compound	system	experiment	functional	remark	result
NbPt2/Ge (111)	-	-	r²SCAN	-	interfacial energy σ 0.60 J m⁻²
VNi3 on Si(111)	-	-	r²SCAN	-	interfacial energy σ -0.35 J m⁻²
P212121 ZnO2H2(001) on P2/c ScNbO4(010)	-	-	r2SCAN+rVV10	-	W_sep 1.47 J m⁻²; smallest cross-interface atomic separation 1.99 Å; potential step due to the interface dipole 0.60 eV
SiO2/Si(110) abrupt interface with S substituted for Si	1.59×10¹⁴ per cm²	-	HSE06	another sort of site lies lower; energies inside the oxide are probably several eV too high; an idealized interface; this method failed its lab check	energy on the substitutional site in the interior of Si relative to the main interface site 2.07 eV; relative energy when substituting for Si in the first Si atomic layer (main interface site = 0) 0.00 eV; relative energy of the impurity substituting for O at the interface, referenced to the main interface site -1.14 eV; ΔE (substituting for Si in bulk SiO2, relative to the main interface site) 8.36 eV
crystalline Hf3ZrN4 on amorphous Al2O3 with 7 O/nm² between them	-	-	r2SCAN with HSE06 band edges	a learned potential made the glass; doubtful	p-type Schottky barrier 3.822 eV
interface between Pd (111) and SnO2 (101)	-	-	r2SCAN+rVV10	-	separation between the metal and substrate slabs 1.85 Å
face-centered cubic Pd (111) with a cubic ZrN (100) overlayer	-	-	r2SCAN+rVV10	-	W_sep 3.32 J m⁻²; smallest cross-interface atomic separation 2.64 Å; Φ(film) − Φ(substrate) -3.09 eV
InxAl1−xAs (x = 0.375)/InxAl1−xAs (x = 0.875) interface, coherently strained to (001)-oriented InP	-	-	HSE06+SOC	-	conduction band offset ΔEc (positive if lower in the first layer) -0.690 eV; valence band offset ΔEv (positive if lower in the second layer) -0.321 eV; calculated band gap of the first layer 1.611 eV; calculated band gap of the second layer 0.600 eV
cubic MgTe2 (100) with a face-centered cubic Au (111) overlayer	-	-	r2SCAN+rVV10	-	smallest cross-interface atomic separation 2.66 Å; potential step due to the interface dipole 0.43 eV
BaxPb1−xSnO3 (x = 0.5)/BaxCa1−xSnO3 (x = 0.5) interface, coherently strained to (001)-oriented Ba0.5Ca0.5SnO3	-	-	a dielectric-dependent hybrid+SOC	-	valence band offset ΔEv (positive if lower in the second layer) 0.678 eV; calculated band gap of the first layer 3.117 eV; calculated band gap of the second layer 4.005 eV
In_Ge substitutional impurity at the NiGe(212)∥Ge(001) interface	1.55×10¹⁴ per cm²	-	HSE06	the contact is strongly strained; an idealized interface; the same calculation in r2SCAN failed its lab check	energy on the substitutional site in the interior of Ge relative to the main interface site 1.07 eV; energy for Ge-site substitution in the third atomic layer of Ge with respect to the main interfacial site 0.44 eV; relative energy when substituting for Ge in the first Ge atomic layer (main interface site = 0) 0.06 eV; site energy for Ge-site substitution in the third atomic plane of NiGe (referenced to the main interfacial site) 0.00 eV; ΔE (substituting for Ge in bulk NiGe, relative to the main interface site) 0.47 eV
In0.0625Ga0.9375Sb/In0.875Ga0.125As on InAs(001)	-	-	HSE06+SOC	-	conduction band offset ΔEc (positive if lower in the first layer) -0.849 eV; valence band offset ΔEv (positive if lower in the second layer) 0.589 eV; calculated band gap of the first layer 0.516 eV; calculated band gap of the second layer 0.256 eV
MgS1−xSex (x = 0.5)/CdS interface, coherently strained to (001)-oriented InP	-	-	HSE06+SOC	-	conduction band offset ΔEc (positive if lower in the first layer) -1.330 eV; valence band offset ΔEv (positive if lower in the second layer) -0.367 eV; calculated band gap of the first layer 3.788 eV; calculated band gap of the second layer 2.092 eV
Mo2S3/AlGaN2 (0001)	-	-	r²SCAN	-	interfacial energy σ 1.70 J m⁻²
amorphous SiO2/largely crystalline HfO2 with an oxide layer whose cations are 50% Ce and 50% Nb	-	-	r2SCAN with HSE06's opening	a learned potential made the glass	calculated Eg(slab) 2.794 eV
β-(InxGa1−x)2O3 (x = 0.125)/β-Al1.25In0.5Ga0.25O3 interface, coherently strained to (010)-oriented β-Al0.25In0.5Ga1.25O3	-	-	a dielectric-dependent hybrid+SOC	-	conduction band offset ΔEc (positive if lower in the first layer) 0.667 eV; calculated band gap of the first layer 4.652 eV; calculated band gap of the second layer 5.431 eV
Ni3B on β-Ga2O3(001)	-	-	r²SCAN	-	interfacial energy σ 1.83 J m⁻²
TaNi3 on diamond(001)	-	-	r²SCAN	-	interfacial energy σ 3.51 J m⁻²
rhombohedral Bi2Se3 (0001) with a hexagonal PtSb (10-10) overlayer	-	-	r2SCAN+rVV10	-	smallest cross-interface atomic separation 3.02 Å; potential step due to the interface dipole -0.22 eV
1L WSSe (S side down)/Pt (100) interface	-	-	r2SCAN+rVV10 with HSE06 band edges	this method failed a lab check: a barrier's change between two contacts, against spectra	n-type Schottky barrier 0.889 eV; p-type Schottky barrier 1.041 eV
Ca/β-Ga2O3 (100)	-	-	r²SCAN	-	interfacial energy σ -5.14 J m⁻²
Ge/Si interface, coherently strained to (001)-oriented Si0.09375Ge0.90625	-	the interface of Ge with Si: valence band offset 0.78 eV (in size, unstrained, derived from SiGe alloy core levels assumed as reference, spatially resolved EELS); the interface of Si with Ge: conduction band offset 0.16 eV (in size, electron affinity difference from n-n heterojunction barriers, thermal activation energy)	HSE06+SOC	-	conduction band offset ΔEc (positive if lower in the first layer) -0.755 eV; valence band offset ΔEv (positive if lower in the second layer) 0.570 eV; calculated band gap of the first layer 0.712 eV; calculated band gap of the second layer 0.527 eV
rhombohedral SrZrN2 (10-14) with an orthorhombic Ag3Sn (100) overlayer	-	-	r2SCAN+rVV10	-	smallest cross-interface atomic separation 2.18 Å; potential step due to the interface dipole 1.87 eV
PbHfO3/BiInO3 interface, coherently strained to (001)-oriented PrScO3	-	-	a dielectric-dependent hybrid+SOC	-	valence band offset ΔEv (positive if lower in the second layer) 0.056 eV; calculated band gap of the first layer 3.424 eV; calculated band gap of the second layer 3.528 eV